LDA run on AsBeNa [#187], on the lattice of NaBeP (remark: without LO-TO splitting) finished: top zone-centre optical mode = 700 cm^-1
r2SCAN run on Nb3Rh [#225] (remark: without LO-TO splitting) finished: top zone-centre optical mode = 227 cm^-1
PBEsol+SOC run on H2K2Se [#15], on the lattice of K2H2Te (remark: without LO-TO splitting) finished: top zone-centre optical mode = 4052 cm^-1
PBEsol run on CoLaO6Po [#149] (remark: without LO-TO splitting) finished: top zone-centre optical mode = 640 cm^-1
PBEsol run on Ge7Pb [#146] (remark: without LO-TO splitting) finished: top zone-centre optical mode = 249 cm^-1
LDA run on Bi2CuNi [#164] (remark: without LO-TO splitting) finished: top zone-centre optical mode = 205 cm^-1
MACE-MPA-0 (machine-learned potential) run on LaO8Ta2Y [#5] (remark: without LO-TO splitting) finished: top zone-centre optical mode = 774 cm^-1
PBEsol run on Al3Hf2W [#166] (remark: without LO-TO splitting) finished: top zone-centre optical mode = 493 cm^-1
PBEsol run on Al3GaInN5 [#160] (remark: without LO-TO splitting) finished: top zone-centre optical mode = 831 cm^-1
HSE06 run on AlO6Sr2Ti [#225] (remark: without LO-TO splitting) finished: top zone-centre optical mode = 797 cm^-1
HSE06 run on Ba2AgCu [R3m], -2% biaxial strain in the (11-20) plane (remark: without LO-TO splitting) finished: top zone-centre optical mode = 132 cm^-1
PBEsol run on Co2MnSc2Sn [#164] (remark: without LO-TO splitting) finished: top zone-centre optical mode = 271 cm^-1
r2SCAN run on AsAu4Ca4Sb3 [#44] (remark: without LO-TO splitting) finished: top zone-centre optical mode = 204 cm^-1
PBEsol run on Hg4Pb2STe5 [#156] (remark: without LO-TO splitting) finished: top zone-centre optical mode = 171 cm^-1
HSE06 run on WZn2Ag [P4/mmm] (remark: without LO-TO splitting) finished: top zone-centre optical mode = 208 cm^-1
SevenNet-l3i5 (machine-learned potential) run on NaBiF4 [I41/amd], on the lattice of AgBiF4 (remark: without LO-TO splitting) finished: top zone-centre optical mode = 378 cm^-1
PBEsol run on Ca2Cd3Se4Te [#8] (remark: without LO-TO splitting) finished: top zone-centre optical mode = 202 cm^-1
r2SCAN run on Bi2GeO5 [#36], +3% biaxial strain in the (001) plane, other dimensions held (remark: without LO-TO splitting) finished: top zone-centre optical mode = 856 cm^-1
PBEsol run on MoNb3W4 [#8] (remark: without LO-TO splitting) finished: top zone-centre optical mode = 281 cm^-1
rVV10 run on SnTe4Zr [#10] (remark: without LO-TO splitting) finished: top zone-centre optical mode = 184 cm^-1
r2SCAN run on K2CaCdBiSb [I212121] (remark: without LO-TO splitting) finished: top zone-centre optical mode = 203 cm^-1
PBEsol run on CoSi2WZr [#119], +3% biaxial strain in the (110) plane (remark: without LO-TO splitting) finished: top zone-centre optical mode = 462 cm^-1
SevenNet-l3i5 (machine-learned potential) run on Al2PdPt [#225] (remark: without LO-TO splitting) finished: top zone-centre optical mode = 227 cm^-1
GAM run on NbOsP [#216] (remark: without LO-TO splitting) finished: top zone-centre optical mode = 244 cm^-1